Calculated properties

Crystal  Space group  Case  Theory  Remark  Result  lab value
bismuthinite (Bi2S3)  Pnma  -  CAM-B3LYP  -  calculated band gap 4.53 eV  band gap = 1.3 eV (298 K)
InAlB2N4  I-42m  -  WC  doubtful: it includes the strain energy of another functional's geometry  energy of formation -0.52 eV per atom  -
hexagonal Nb2SiC  #194  -  v2-sregTM  -  calculated band gap 0.00 eV  -
TlPbBr3  R-3c  -  r2SCAN meta-GGA  -  volume 38.0 Å³ per atom  -
Ba5YC6  C2/m  at 1 GPa  TM  -  density of states within about 0.4 eV of the Fermi level 1.143 states/eV per atom  -
triclinic C5H6N2O5  #2  (001) plane strained biaxially by +1.2%  r2SCAN+D3(BJ)  -  longest distance from C to its first shell of neighbours 1.499 Å; strain normal to the (001) plane -0.794 %  -
rhombohedral KAg2BiCl6  #148  -  DFT (PBEsol)  -  density 3.742 g/cm³; mean distance to the nearest neighbour 2.718 Å; lattice constant a 6.851 Å; lattice constant c 22.16 Å; mean distance from the Bi site to its 6 nearest neighbours 2.714 Å  -
triclinic LuPd3Au  #1  -  DFT (PBEsol)  -  density of states within about 0.4 eV of the Fermi level 0.534 states/eV per atom  -
trigonal TiNi2Si6  #164  -  TASK  -  density of states within about 0.2 eV of the Fermi level 0.306 states/eV per atom  -
cubic NaTlMnH6  #216  -  DFT (PBEsol)  not the ground state; without LO-TO splitting  top optical phonon 1672 cm⁻¹  -
hexagonal Na6CrS4  #186  -  PET-OMat-S (machine-learned potential)  -  elastic constant C11 32.84 GPa; elastic constant C12 45.00 GPa; elastic constant C13 21.36 GPa; elastic constant C33 42.07 GPa; elastic constant C44 6.64 GPa  -
C4Cl3CoO4Si  R3  +1.5% uniaxial strain along [11-20]  r2SCAN+D3(BJ)  -  mean electron mass 6.79 electron masses  -